- tetragonal CuSrO2: HSE12s density of states N(E) averaged over approximately E_F ± 0.4 eV 0.142 states/eV per atom
- SnIn5SbAs2Te [P1]: PET-OMat-S (machine-learned potential) Voigt–Reuss–Hill shear modulus 18.71 GPa, E_VRH 47.96 GPa, highest Gamma-point phonon wavenumber of the calculated cell 197.9 1/cm, mixing energy relative to In5SnSb3Te and In5SnAs3Te in the P1 structure 1.992 meV per atom, ν_VRH 0.281, v_L (polycrystal) 3.404 km/s
- Co2Nb [Fd-3m], Ru_Nb, 1 out of 8: HISS spin polarization around the Fermi energy 23.87 %, max. atomic spin moment m_s 2.213 μB
- Hf5Te8 [C2/m], I_Te (site 1 of 3), 1 out of 16: r2SCAN-L density of states N(E) averaged over approximately E_F ± 0.4 eV 0.513 states/eV per atom
- AuCaSb (11-20) surface [P6_3mc], 9.3 Å slab: GGA-PBEsol E_surf 0.8 J m⁻²
- CdLiPSe4 (100) surface [I-4], 15.4 Å slab: HSE calculated min. direct gap 2.977 eV
- InNbTaC [P-6m2], neutral V_C, relative to the pure elements, supercell of 32 atoms: PET-OMat-S (machine-learned potential) E_f 2.6 eV
- Mo4InGeC2 [P-6m2], (11-20) surface, 6.2 Å film: r²SCAN density of states N(E) averaged over approximately E_F ± 0.2 eV 0.646 states/eV per atom
- GaSiTe4 [I-4], Al_Ga, 1 out of 8: LDA (remark: doubtful: it includes the strain energy of another functional's geometry) ΔE_sub -0.3 eV
- Ba4Pd8As4BiSb3 [Amm2]: PET-OMat-S (machine-learned potential) bulk modulus B_0 67 GPa
- Mg6S5Se [C2/m], (010) surface, 16.6 Å film: HSE12s calculated VBM–CBM gap 2.7 eV
- NiSrGe2 (100) surface [Cmmm], 6.2 Å slab: HSE work function φ 3.7 eV
- CrCo2GaC [P4/mmm], neutral Ga-on-Co antisite, 30-atom cell, from the pure elements: GGA-PBEsol E_f 1.6 eV
- PtSeTe [P-3m1], free-standing 2D crystal, number of layers: 2: r²SCAN (remark: doubtful) work function φ 5.2 eV
- MgCd4O5, (001) film, about 9 Å thick, with Hg for the outermost Cd: GGA-PBEsol mean nearest-neighbour distance 2.146 Å, thickness between the outermost atoms 7.218 Å, distance from a substituted site to the nearest host atom in the film 2.087 Å
- CoRu3 (10-10) surface [P6_3/mmc], 9.1 Å slab: GGA-PBEsol density of states N(E) averaged over approximately E_F ± 0.2 eV 1.460 states/eV per atom, spin polarization around the Fermi energy 0.07 %, max. atomic spin moment m_s 0.927 μB
- MgIr4 [I4/m], (110) surface, 17.2 Å film: r²SCAN E_surf 3.2 J m⁻²
- CuMnBiSe3 [P21/m]: HSE (remark: not the ground state) lattice parameter a 8.130 Å, b lattice parameter 4.057 Å, length of lattice vector c 8.624 Å, volumetric mass density 6.822 g/cm^3, mean nearest-neighbour distance 2.597 Å, ∠(a, c) of the conventional cell 105.0 degrees
- PbPdF6 [R-3], O_F, 1 out of 24: HSE calculated E_gap (HOMO-LUMO) 2.934 eV, net spin magnetization integrated over the cell 1 μB, max. atomic spin moment m_s 0.850 μB
- Sn3SiAs4S4 [P1]: rev-vdW-DF2 (remark: doubtful: the cell and its end members may not have kept one structure) mixing energy relative to SiAsS and SnAsS in the P-1 structure 6.921 meV per atom
- SnZnRh [F-43m], neutral Zn_i, 24-site supercell: r²SCAN displacement d_max of the most displaced host atom 0.143 Å
- PdTeI2 [P21/m]: rev-vdW-DF2 density of states N(E) averaged over approximately E_F ± 0.4 eV 0.230 states/eV per atom
- ZnCu6Pt5 [Immm]: SOGGA (remark: doubtful: the average over energy may be far from the value at the Fermi level itself, and can even change the other way) density of states N(E) averaged over approximately E_F ± 0.4 eV 0.670 states/eV per atom
- Bi2NbCaO8 [Cmmm]: SevenNet-0 (machine-learned potential) Voigt–Reuss–Hill shear modulus 54.83 GPa, E_VRH 141.8 GPa, ν_VRH 0.293, v_L (polycrystal) 5.366 km/s, polycrystalline shear wave velocity 2.901 km/s, elastic Debye temperature θ_D 396.0 K
- Sn2InNi8 [Immm]: PET-OMat-S (machine-learned potential) Voigt–Reuss–Hill shear modulus 45.46 GPa, E_VRH 123.5 GPa, ν_VRH 0.358, v_L (polycrystal) 4.788 km/s, polycrystalline shear wave velocity 2.250 km/s, elastic Debye temperature θ_D 314.2 K
- NiY6Ge2 [P-62m]: GGA-PBEsol volume per atom 24 Å^3/atom
- Ni4PdCo (11-20) surface [P3m1], 5.1 Å slab: GGA-PBEsol mean nearest-neighbour distance 2.376 Å, extent of the slab's atomic coordinates along the surface normal 4.213 Å, min. internuclear distance 2.316 Å
- AlInAsSb (110) surface [Pmn2_1], 11.2 Å slab: optB86b-vdW calculated min. direct gap 0.952 eV
- TiCo6Sn6 [P6/mmm]: SevenNet-0 (machine-learned potential) bulk modulus B_0 141 GPa
- Cr4TaSc [F-43m]: WC density of states N(E) averaged over approximately E_F ± 0.4 eV 0.689 states/eV per atom
- Sn2NbS4Se2 [C2/m], neutral V_Se, 27-site supercell: r2SCAN+D3(BJ) density of states N(E) averaged over approximately E_F ± 0.4 eV 0.283 states/eV per atom
- Zn4Se3Te [Amm2], neutral Zn vacancy (next to 3 Se and 1 Te), 32-atom cell: r²SCAN average displacement of first-nearest-neighbor atoms away from the defect site -0.121 Å, displacement d_max of the most displaced host atom 0.267 Å